HSE06 hybrid DFT run on PdNi2F8 (space group C2/m) finished: theoretical band-gap energy = 3.15 eV
r²SCAN+rVV10 run on Ti3AsTe3 (space group P63/m) finished: titanium electric field gradient (V_zz) = -3.22 ×10²¹ V/m², η_Q(Ti) = 0.46, Ti NQCC (absolute value) = 19.2 MHz, position of the highest-frequency peak in the titanium NQR spectrum = 4.03 MHz, arsenic electric field gradient (V_zz) = 1.02 ×10²¹ V/m², η_Q(As) = 0.48
r2SCAN meta-GGA run on Al3Ir2Sr2 (space group C2/m) finished: N_4d(E_F) of Sr in states/(eV·Sr atom) = 0.44, N_5d(E_F) of Ir in states/(eV·Ir atom) = 0.43, N_3p(E_F) of Al in states/(eV·Al atom) = 0.46
r²SCAN+rVV10 shifted to the HSE06 gap run on NpU3Cs4S12 (space group Im-3m) finished: direct optical absorption coefficient α at λ = 589 nm = 27 per μm, ideal solar cell efficiency for a 0.5 μm thick absorber with direct absorption only = 30.9 %
r2SCAN meta-GGA run on LaLiSiO4 (space group P21/c) finished: DOS effective mass m_d* of the conduction band = 0.87 m_e, conduction-band effective DOS at 300 K = 2e+19 cm^-3, energy distance from the lowest conduction band to the next = 0.35 eV, effective mass (holes) = 3.0 m_e, valence-band density-of-states effective mass = 3.6 m_e, effective valence band density of states (300 K) = 1.7e+20 cm^-3
r2SCAN meta-GGA run on V3GeC2 (space group P63/mmc) finished: n(V 3d) per atom summed over filled states = 3.9, normalized first moment of the occupied V 3d projected density of states about E_F = -3.16 eV, n(Ge 4s) per atom summed over filled states = 1.5, normalized first moment of the occupied Ge 4s projected density of states about E_F = -9.22 eV, n(Ge 4p) per atom summed over filled states = 2.8, normalized first moment of the occupied Ge 4p projected density of states about E_F = -4.09 eV
r2SCAN meta-GGA run on W3TiP4 (space group Pm) finished: absorption cross section per unit volume of a small sphere in water from 400 to 700 nm = 13 μm²/μm³, absorption cross section per unit volume of a small sphere in water from 700 to 1350 nm = 4.2 μm²/μm³
r2SCAN meta-GGA run on Sc4Rh2Ag (space group R-3m) finished: real relative permittivity (n² − k²) at 633 nm = -3.6, dielectric loss factor ε″ at 633 nm wavelength = 13